DFT results

With detailed balance with unit sticking on r2SCAN+rVV10//rev-vdW-DF2, we obtain for adsorbed WO₂Cl₂ on W(110) (remark: the same calculation in rev-vdW-DF2 missed its lab check on binding energies; a pose with a barely broken bond is lower; some starts fell apart, so it may be short-lived) a log10 of the desorption rate constant in s⁻¹ (200 °C) of -30.6, a log10 of the desorption rate constant in s⁻¹ (300 °C) of -22.2 and a log10 of the desorption rate constant in s⁻¹ (400 °C) of -16.3.
Calculations on AlClI₂ adspecies on the Al termination of Al₃Ti(110) with detailed balance with unit sticking on rev-vdW-DF2 (remark: this method missed its lab check on binding energies; some starts fell apart, so it may be short-lived) yield a log10 of the desorption rate constant in s⁻¹ (200 °C) of -6.6, a log10 of the desorption rate constant in s⁻¹ (300 °C) of -2.5 and a log10 of the desorption rate constant in s⁻¹ (400 °C) of 0.4.
Calculations on SiI2(CH3)2 adsorbed on Mo(110) with detailed balance with unit sticking on rev-vdW-DF2 (remark: this method missed its lab check on binding energies; some starts fell apart, so it may be short-lived) yield a log10 of the desorption rate constant in s⁻¹ (200 °C) of 1.2, a log10 of the desorption rate constant in s⁻¹ (300 °C) of 3.8 and a log10 of the desorption rate constant in s⁻¹ (400 °C) of 5.6.
Calculations on cyclo[CH(SiH3)CHCHCHCH] adsorbed on Si-terminated C49-TiSi2(021) (axes a < c < b) with detailed balance with unit sticking on r2SCAN+rVV10//rev-vdW-DF2 (remark: the same calculation in rev-vdW-DF2 missed its lab check on binding energies) yield a log10 of the desorption rate constant in s⁻¹ (200 °C) of -0.5, a log10 of the desorption rate constant in s⁻¹ (300 °C) of 3.2 and a log10 of the desorption rate constant in s⁻¹ (400 °C) of 5.8.
With detailed balance with unit sticking on optB88-vdW//rev-vdW-DF2, we obtain for Co/Si-terminated CoSi₂(110) with adsorbed CH₃Cl (remark: the same calculation in rev-vdW-DF2 missed its lab check on binding energies) a log10 of the desorption rate constant in s⁻¹ (200 °C) of 9.5, a log10 of the desorption rate constant in s⁻¹ (300 °C) of 10.4 and a log10 of the desorption rate constant in s⁻¹ (400 °C) of 11.0.
Calculations on Ni(tmeda)Cl2 adsorbed on Ni/Si-terminated NiSi(010) (axes b < a < c) (tmeda: tetramethylethylenediamine) with detailed balance with unit sticking on RPBE//rev-vdW-DF2 (remark: the same calculation in rev-vdW-DF2 missed its lab check on binding energies; may be bound too weakly, as this method favours another spin; some starts fell apart, so it may be short-lived) yield a log10 of the desorption rate constant in s⁻¹ (200 °C) of 6.7, a log10 of the desorption rate constant in s⁻¹ (300 °C) of 8.6 and a log10 of the desorption rate constant in s⁻¹ (400 °C) of 9.9.
Calculations on CH₃CCH on Si-terminated hexagonal MoSi₂(10-11) with detailed balance with unit sticking on rev-vdW-DF2 (remark: this method missed its lab check on binding energies) yield a log10 of the desorption rate constant in s⁻¹ (200 °C) of -9.0, a log10 of the desorption rate constant in s⁻¹ (300 °C) of -4.3 and a log10 of the desorption rate constant in s⁻¹ (400 °C) of -1.0.
With detailed balance with unit sticking on optB88-vdW//rev-vdW-DF2, we obtain for IrCp(CO)2 adsorbed on Ir(211) (remark: the same calculation in rev-vdW-DF2 missed its lab check on binding energies; a pose with a barely broken bond is lower; some starts fell apart, so it may be short-lived) a log10 of the desorption rate constant in s⁻¹ (200 °C) of -31.1, a log10 of the desorption rate constant in s⁻¹ (300 °C) of -22.4 and a log10 of the desorption rate constant in s⁻¹ (400 °C) of -16.3.
With detailed balance with unit sticking on r2SCAN+rVV10//rev-vdW-DF2, we obtain for surface-bound AlH₂Cl on aluminum-terminated θ-CuAl₂(001) (remark: the same calculation in rev-vdW-DF2 missed its lab check on binding energies) a log10 of the desorption rate constant in s⁻¹ (200 °C) of -4.4, a log10 of the desorption rate constant in s⁻¹ (300 °C) of -0.8 and a log10 of the desorption rate constant in s⁻¹ (400 °C) of 1.8.
With detailed balance with unit sticking on rev-vdW-DF2, we obtain for AlH₂(hfac)(ads) on Ru(0001) (hfac: hexafluoroacetylacetonate) (remark: this method missed its lab check on binding energies; some starts fell apart, so it may be short-lived) a log10 of the desorption rate constant in s⁻¹ (200 °C) of -21.0, a log10 of the desorption rate constant in s⁻¹ (300 °C) of -14.0 and a log10 of the desorption rate constant in s⁻¹ (400 °C) of -9.1.
Calculations on MeCpH adsorbed on Rh(111) (MeCpH: 1-methylcyclopentadiene) with detailed balance with unit sticking on RPBE//rev-vdW-DF2 (remark: the same calculation in rev-vdW-DF2 missed its lab check on binding energies) yield a log10 of the desorption rate constant in s⁻¹ (200 °C) of 11.9, a log10 of the desorption rate constant in s⁻¹ (300 °C) of 13.1 and a log10 of the desorption rate constant in s⁻¹ (400 °C) of 13.8.
With detailed balance with unit sticking on RPBE//rev-vdW-DF2, we obtain for AlHCl2 adsorbed on Co(0001) (remark: the same calculation in rev-vdW-DF2 missed its lab check on binding energies; a bond is so stretched that an adsorbate may be little more than its pieces; some starts fell apart, so it may be short-lived) a log10 of the desorption rate constant in s⁻¹ (200 °C) of 11.0, a log10 of the desorption rate constant in s⁻¹ (300 °C) of 11.9 and a log10 of the desorption rate constant in s⁻¹ (400 °C) of 12.4.
Calculations on AlHF₂ adspecies on the Al termination of RuAl(100) with detailed balance with unit sticking on optB88-vdW//rev-vdW-DF2 (remark: the same calculation in rev-vdW-DF2 missed its lab check on binding energies) yield a log10 of the desorption rate constant in s⁻¹ (200 °C) of -8.0, a log10 of the desorption rate constant in s⁻¹ (300 °C) of -3.6 and a log10 of the desorption rate constant in s⁻¹ (400 °C) of -0.5.
With detailed balance with unit sticking on optB88-vdW//rev-vdW-DF2, we obtain for MoF5 adsorbed on Si-terminated Mo5Si3(110) (remark: the same calculation in rev-vdW-DF2 missed its lab check on binding energies; some starts fell apart, so it may be short-lived) a log10 of the desorption rate constant in s⁻¹ (200 °C) of -8.9, a log10 of the desorption rate constant in s⁻¹ (300 °C) of -4.0 and a log10 of the desorption rate constant in s⁻¹ (400 °C) of -0.7.
Calculations on CH3C(CH2)OH adsorbed on Cu(111) with detailed balance with unit sticking on r2SCAN+rVV10//rev-vdW-DF2 (remark: the same calculation in rev-vdW-DF2 missed its lab check on binding energies) yield a log10 of the desorption rate constant in s⁻¹ (200 °C) of 8.0, a log10 of the desorption rate constant in s⁻¹ (300 °C) of 9.4 and a log10 of the desorption rate constant in s⁻¹ (400 °C) of 10.3.
Calculations on Sc(N(CH3)2)3 adsorbed on Sc/Si-terminated ScSi(010) (axes c < a < b) with detailed balance with unit sticking on RPBE//rev-vdW-DF2 (remark: the same calculation in rev-vdW-DF2 missed its lab check on binding energies; the program warned about an electronic state) yield a log10 of the desorption rate constant in s⁻¹ (200 °C) of 2.1, a log10 of the desorption rate constant in s⁻¹ (300 °C) of 5.1 and a log10 of the desorption rate constant in s⁻¹ (400 °C) of 7.2.